Calculated properties

* Cs₂MnH₆ [No. 186]: r2SCAN shifted to the HSE06 gap onset of direct absorption at 1 per μm 4.41 eV, calculated onset above band gap 0.05 eV, onset of direct absorption at 10 per μm 4.44 eV, direct absorption at 589 nm 0.00 per μm, efficiency of an ideal solar cell 0.5 μm thick by direct absorption 0.0 %
* Mg₃Cd(CO₃)₄ [No. 155]: r2SCAN shifted to the HSE06 gap onset of direct absorption at 1 per μm 6.22 eV, calculated onset above band gap 0.43 eV, onset of direct absorption at 10 per μm 7.32 eV, direct absorption at 589 nm 0.00 per μm, efficiency of an ideal solar cell 0.5 μm thick by direct absorption 0.0 %
* CaThV₂O₈ [No. 119]: r2SCAN shifted to the HSE06 gap onset of direct absorption at 1 per μm 4.77 eV, calculated onset above band gap 0.21 eV, onset of direct absorption at 10 per μm 5.16 eV, direct absorption at 589 nm 0.00 per μm, efficiency of an ideal solar cell 0.5 μm thick by direct absorption 0.0 %
* Rb2NaPuCl6 [P21/c]: r2SCAN+rVV10 shifted to the HSE06 gap onset of direct absorption at 1 per μm 6.05 eV, calculated onset above band gap 2.33 eV, onset of direct absorption at 10 per μm 6.29 eV, direct absorption at 589 nm 0.00 per μm, efficiency of an ideal solar cell 0.5 μm thick by direct absorption 0.0 %
* PrPmO2(O2) [Cm]: r2SCAN shifted to the HSE06 gap (remark: 4f levels left out) onset of direct absorption at 1 per μm 5.50 eV, calculated onset above band gap 0.25 eV, onset of direct absorption at 10 per μm 5.77 eV, direct absorption at 589 nm 0.00 per μm, efficiency of an ideal solar cell 0.5 μm thick by direct absorption 0.0 %
* LiTlHgF₆ [No. 163]: r2SCAN shifted to the HSE06 gap onset of direct absorption at 1 per μm 4.16 eV, calculated onset above band gap 0.68 eV, onset of direct absorption at 10 per μm 5.07 eV, direct absorption at 589 nm 0.00 per μm, efficiency of an ideal solar cell 0.5 μm thick by direct absorption 0.0 %
* Ba₅Nb₂O₉(O₂) [No. 15]: r2SCAN shifted to the HSE06 gap onset of direct absorption at 1 per μm 4.64 eV, calculated onset above band gap 0.41 eV, onset of direct absorption at 10 per μm 5.72 eV, direct absorption at 589 nm 0.00 per μm, efficiency of an ideal solar cell 0.5 μm thick by direct absorption 0.0 %
* Li2Mo4O13 [P-1]: r2SCAN shifted to the HSE06 gap onset of direct absorption at 1 per μm 4.25 eV, calculated onset above band gap 0.63 eV, onset of direct absorption at 10 per μm 4.61 eV, direct absorption at 589 nm 0.00 per μm, efficiency of an ideal solar cell 0.5 μm thick by direct absorption 0.1 %
* Rb₃Ca₂H₇ [No. 139]: r2SCAN shifted to the HSE06 gap onset of direct absorption at 1 per μm 4.37 eV, calculated onset above band gap 0.01 eV, onset of direct absorption at 10 per μm 4.78 eV, direct absorption at 589 nm 0.00 per μm, efficiency of an ideal solar cell 0.5 μm thick by direct absorption 0.0 %
* Cs₂BeGeSe₄ [No. 70]: r2SCAN+rVV10 shifted to the HSE06 gap onset of direct absorption at 1 per μm 3.21 eV, calculated onset above band gap 0.32 eV, onset of direct absorption at 10 per μm 3.83 eV, direct absorption at 589 nm 0.00 per μm, efficiency of an ideal solar cell 0.5 μm thick by direct absorption 2.6 %
* C₅H₅NS [No. 14]: r2SCAN+rVV10 shifted to the HSE06 gap onset of direct absorption at 1 per μm 3.37 eV, calculated onset above band gap 0.11 eV, onset of direct absorption at 10 per μm 3.46 eV, direct absorption at 589 nm 0.00 per μm, efficiency of an ideal solar cell 0.5 μm thick by direct absorption 1.8 %
* AlTa3(PO4)6 [R3]: r2SCAN shifted to the HSE06 gap onset of direct absorption at 1 per μm 5.44 eV, calculated onset above band gap 0.09 eV, onset of direct absorption at 10 per μm 5.54 eV, direct absorption at 589 nm 0.00 per μm, efficiency of an ideal solar cell 0.5 μm thick by direct absorption 0.0 %
* C₁₀H₇O₅W [No. 2]: r2SCAN+rVV10 shifted to the HSE06 gap onset of direct absorption at 1 per μm 2.84 eV, calculated onset above band gap 0.02 eV, onset of direct absorption at 10 per μm 2.94 eV, direct absorption at 589 nm 0.00 per μm, efficiency of an ideal solar cell 0.5 μm thick by direct absorption 5.0 %
* K₃V₅O₁₄ (potassium pentavanadate) [No. 157]: r2SCAN shifted to the HSE06 gap onset of direct absorption at 1 per μm 3.61 eV, calculated onset above band gap 0.08 eV, onset of direct absorption at 10 per μm 3.73 eV, direct absorption at 589 nm 0.00 per μm, efficiency of an ideal solar cell 0.5 μm thick by direct absorption 0.8 %
* Tl2ICl [R3m]: r2SCAN+rVV10 shifted to the HSE06 gap onset of direct absorption at 1 per μm 3.15 eV, calculated onset above band gap 0.43 eV, onset of direct absorption at 10 per μm 3.54 eV, direct absorption at 589 nm 0.00 per μm, efficiency of an ideal solar cell 0.5 μm thick by direct absorption 3.9 %
* TlCaScCl₆ [No. 163]: r2SCAN+rVV10 shifted to the HSE06 gap onset of direct absorption at 1 per μm 4.73 eV, calculated onset above band gap 0.28 eV, onset of direct absorption at 10 per μm 4.90 eV, direct absorption at 589 nm 0.00 per μm, efficiency of an ideal solar cell 0.5 μm thick by direct absorption 0.0 %